Simulation summary

| Formula | Case | Functional | Remark | Core-level Zr 3d5/2 binding-energy shift (relative to the substrate's own line) [eV] |
|---|---|---|---|---|
| hydroxylated monoclinic ZrO2(-111) surface (4.5 bridging OH/nm²) | surface Zr atom (bonded to 6 O; 1.8 Å below the adsorbate-free surface's top heavy atom) beside reacted XeF2 (split into Xe (with no bond to the surface) and 2 × F (on Zr)), coverage 0.75 per nm² | HSE06 ΔSCF on r²SCAN+rVV10 geometries | its lab check passed, but had no case like this; other products may be lower; less sure for a transition metal in a compound | 0.01 |